Computed values

1. Ge2ZrSiO6 (Amm2, #38): MACE-MPA-0 (machine-learned potential) volume 13.4 Å³ per atom